{"formula": "ZnNd4Se3", "sg": "I4/mmm, tetragonal", "xc": "r²SCAN", "remark": "4f moments left out", "magnetization M [μB/atom]": 0.00}
{"formula": "Y2Ge2O7", "sg": "P21/c", "xc": "r²SCAN", "ρ [g/cc]": 4.72, "ΔE vs. competing phases [meV per atom]": 28, "atomisation energy per atom [eV atom⁻¹]": 6.09}
{"formula": "Sn2Te5", "sg": "C2/m", "xc": "r²SCAN", "formation energy [eV atom⁻¹]": -0.10}
{"formula": "Si2TeS2", "sg": "Cc, monoclinic", "xc": "HSE06", "theoretical band gap Eg [eV]": 2.22}
{"formula": "ScLiSi2", "sg": "Pnma, orthorhombic", "case": "spin-orbit: if heavy", "xc": "r²SCAN", "phonon-limited resistivity at room temperature along the most conductive direction (r2SCAN, with any spin-orbit correction) [micro-ohm cm]": 33.22, "ratio of worst-direction to best-direction resistivity in r2SCAN, after any SOC correction": 2.95, "r2SCAN Ziman electron-phonon resistivity at 77 K, SOC-corrected where applicable [micro-ohm cm]": 6.49, "temperature coefficient of the phonon-limited resistivity at room temperature (r2SCAN, with any spin-orbit correction) [% per K]": 0.395, "electron momentum relaxation time at room temperature (Drude model) [fs]": 9.0, "ħω_p (r²SCAN) [eV]": 3.05}
{"formula": "GdPb3", "sg": "Pm-3m", "xc": "r²SCAN", "magnetization M [μB/atom]": 0.00}
{"formula": "InHfCu2", "sg": "Fm-3m, cubic", "xc": "r²SCAN", "charge-current spin polarization Pj (majority spin positive) [%]": 0.00, "minimum plasma frequency over all directions [eV]": 5.65, "maximum plasma frequency over all directions [eV]": 5.65, "ρλ figure of merit [10⁻¹⁶ Ω m²]": 12.5, "ρ × λ (best axis) [10⁻¹⁶ Ω m²]": 12.5, "ρ0λ along the worst transport axis [10⁻¹⁶ Ω m²]": 12.5}
{"formula": "SrCaSi", "sg": "Pnma", "xc": "HSE06", "theoretical direct band gap [eV]": 0.86, "ρ [g/cc]": 2.84, "ΔE vs. competing phases [meV per atom]": -19}
{"formula": "Mg2SiO4", "sg": "Pnma", "case": "temperature: 300", "xc": "Boltzmann equation in PET-MAD, on a structure that the potential relaxed and DFT didn't", "mean phonon thermal conductivity κph at room temperature from the Peierls-Boltzmann equation with a learned interatomic potential [W/m-K]": 9.91, "largest eigenvalue of the κl tensor at room temperature (MLIP + BTE) [W/m-K]": 12.59, "smallest principal value of the MLIP-based BTE lattice thermal conductivity tensor at room temperature [W/m-K]": 5.93, "MLIP-based Boltzmann-transport lattice thermal conductivity anisotropy (highest/lowest direction) at room temperature": 2.12, "orientation-averaged phonon thermal conductivity at room temperature excluding phonon-isotope scattering (BTE with MLIP force constants) [W/m-K]": 10.04, "mean relative phonon linewidth at room temperature (BTE, machine-learning potential) [%]": 1.32, "lab value": "thermal conductivity = 0.034 W/(cm K) (ceramic, 298 K, sintered, bulk density 2.8 g/cm3)"}
{"formula": "(11-20) wurtzite MgO surface", "xc": "r²SCAN", "specific surface energy [J m-2]": 1.55, "lab value": "MgO (Fm-3m): surface energy = 1.2 J/m² (single crystal, solid-vapour)"}
{"formula": "wurtzite GaN", "xc": "G0W0 with the Wannier-Mott model (from r2SCAN)", "lowest direct exciton energy (G0W0+BSE) [eV]": 3.44}
{"formula": "L12 NiPt3", "sg": "Pm-3m", "xc": "r²SCAN", "maximum local magnetic moment [Bohr magnetons]": 1.09, "volume magnetization μ0M [T]": 0.00, "absolute DOS spin polarization at EF [%]": 0.00, "energy of the lowest non-ferromagnetic order relative to the ferromagnetic state [meV per magnetic atom]": -23}
{"formula": "KCuTe", "sg": "P63/mmc", "xc": "r2SCAN+rVV10", "κ_lat along the a axis at room temperature from the phonon Boltzmann equation in r2SCAN [W/m-K]": 3.98, "b-axis lattice thermal conductivity at room temperature from the Boltzmann transport equation with r2SCAN [W/m-K]": 3.98, "phonon thermal conductivity along the c axis at room temperature from r2SCAN Boltzmann transport calculations [W/m-K]": 1.28, "phonon MFP at 50% of cumulative κL at room temperature from the Boltzmann transport equation with r2SCAN [nm]": 23.9, "isotropic average of the lattice thermal conductivity tensor at room temperature without isotopic disorder (phonon Boltzmann equation, r2SCAN meta-GGA) [W/m-K]": 3.12, "four-phonon (4ph) share of scattering among the phonons responsible for heat transport at room temperature from the Peierls–Boltzmann equation in r2SCAN [%]": 12.6}
{"formula": "(102) CdBa2Te3 surface", "sg": "Pnma, orthorhombic", "xc": "r2SCAN+rVV10", "specific surface energy [J m-2]": 0.56}
{"formula": "Al2Cu2Te3Se", "sg": "C2, monoclinic", "xc": "r2SCAN+rVV10", "bulk modulus [GPa]": 62}
{"formula": "GaZn2AgO4", "sg": "I-42m, tetragonal", "xc": "r²SCAN", "volume [Å^3/atom]": 12.6}
{"formula": "hexagonal NbB2", "xc": "G0W0@r2SCAN", "inelastic lifetime τ of 2 eV electrons in the G0W0 approximation [fs]": 7.1, "G0W0 electron inelastic mean free path at 2 eV [nm]": 5.2, "G0W0 electron inelastic mean free path at 5 eV [nm]": 1.5, "G0W0 quasiparticle lifetime of holes 2 eV below the Fermi level [fs]": 11.5, "hot-hole inelastic mean free path λh at 2 eV from one-shot GW [nm]": 9.4}
{"formula": "CuAu-ordered AlInAs2", "sg": "P-4m2, tetragonal", "xc": "r²SCAN", "formation energy [eV atom⁻¹]": -0.49}
{"formula": "SnZnAg2Te3Se", "sg": "Cm, monoclinic", "xc": "Boltzmann equation in r2SCAN+rVV10", "remark": "without scattering by electrons", "κL anisotropy (max/min) at room temperature from the r²SCAN phonon BTE": 1.47, "minimum principal component of κph(300 K) from the BTE at the r²SCAN level [W/m-K]": 0.88, "Tr(κL)/3 at room temperature from DFT (r2SCAN) and the Boltzmann transport equation [W/m-K]": 1.11}
{"formula": "Zn2HgTe3", "sg": "Cc, monoclinic", "xc": "HSE06", "Δn at 248 nm (HSE06 bands)": 0.243, "real part of the complex refractive index at 248 nm from HSE06 bands": 3.12}
{"formula": "Cd2TeS", "sg": "P3m1, trigonal", "xc": "r2SCAN+rVV10", "κ_lat along the a axis at room temperature from the phonon Boltzmann equation in r2SCAN [W/m-K]": 4.05, "b-axis lattice thermal conductivity at room temperature from the Boltzmann transport equation with r2SCAN [W/m-K]": 4.05, "phonon thermal conductivity along the c axis at room temperature from r2SCAN Boltzmann transport calculations [W/m-K]": 3.06, "phonon MFP at 50% of cumulative κL at room temperature from the Boltzmann transport equation with r2SCAN [nm]": 60.7, "isotropic average of the lattice thermal conductivity tensor at room temperature without isotopic disorder (phonon Boltzmann equation, r2SCAN meta-GGA) [W/m-K]": 3.77, "four-phonon (4ph) share of scattering among the phonons responsible for heat transport at room temperature from the Peierls–Boltzmann equation in r2SCAN [%]": 33.9}
{"formula": "NbLiB4", "sg": "P6/mmm, hexagonal", "xc": "r²SCAN", "ρ [g/cc]": 4.26, "ΔE vs. competing phases [meV per atom]": 36, "atomisation energy per atom [eV atom⁻¹]": 5.98, "D(EF) [per eV per atom]": 0.10}
{"formula": "MnZrO3", "sg": "R3c", "xc": "r²SCAN", "bulk modulus [GPa]": 176}
{"formula": "(001) perovskite TiYO3 surface", "sg": "Pnma, orthorhombic", "xc": "r²SCAN", "specific surface energy [J m-2]": 1.44}